First-principles data

Task: estimate the GGA-PBEsol result for hexagonal ZnNi6Mn (No. 187) (uniaxial strain ∥ [1-100]: -2.4%) (remark: doubtful).
Answer: strain-induced change in total energy 4.873 meV atom⁻¹